Calculations on the Y_i defect in silicon (charge 0, spin 3/2, about Td symmetry, nucleus: Si with 4 Si at 2.33 to 2.50 Å and 1 Y at 2.84 Å, 2.84 Å from the atom with the most spin, mean of 6 alike) with HSE06 (remark: the ground state is unsure; probably depends on the cell's size) yield a net spin on the atom (in its Voronoi cell) of 0.134 electrons, a net s spin on the atom (in its PAW sphere) of 0.001 electrons, a net p spin on the atom (in its PAW sphere) of 0.029 electrons and a net d spin on the atom (in its PAW sphere) of 0.004 electrons.